film of YRh$_{2}$ on AlN(10-10) by r²SCAN => interface energy 1.62 J/m²
Pm-3m Pd3Sn(110) on F-43m GaP(110) by r2SCAN+rVV10 with HSE06 band edges (remark: this method failed a lab check: a barrier's change between two metals on one substrate) => electron barrier 1.43 eV, hole barrier 0.78 eV
Al(111)–Sb$_{2}$O$_{3}$(100) (valentinite type) interface by r2SCAN+rVV10 with HSE06 band edges => electron barrier 1.17 eV
Ru(0001)–LiGaO$_{2}$(010) (β-NaFeO2 type) interface by r2SCAN+rVV10 (remark: this method failed a lab check: a work of adhesion's change between two substrates) => work of separation 1.73 J/m², work of adhesion (at most twice the metal's surface energy) 1.73 J/m², contact angle 118 degrees
Ba0.5Pb0.5HfO3/Sr0.5Pb0.5Hf0.75Sn0.25O3 on Sr0.5Pb0.5Hf0.75Sn0.25O3(001) by a dielectric-dependent hybrid with spin–orbit coupling (remark: this method failed a lab check: barrier for electrons) => electron barrier from the first layer into the second 0.178 eV
hexagonal NiAs(10-10) on a cubic LiCl(100) substrate by r2SCAN+rVV10 with HSE06 band edges (remark: this method failed a lab check: a barrier's change between two metals on one substrate) => electron barrier 4.98 eV, hole barrier 2.91 eV
hexagonal Cd(0001) grown on cubic ScPtSb(110) by r2SCAN+rVV10 => shortest distance across 2.85 Å, interface dipole -0.21 eV
cubic YSb(100) grown on cubic InAs(100) by r2SCAN+rVV10 (remark: this method failed a lab check: work of separation) => work of separation 1.12 J/m²